Computed values

r2SCAN gives VHfZrNbO8 (I-4) (at 1.5 GPa) a maximum local spin moment of 1.489 μB.
PBEsol predicts that Ba3RhMn2O9 (R3m) has a maximum local spin moment of 2.239 μB.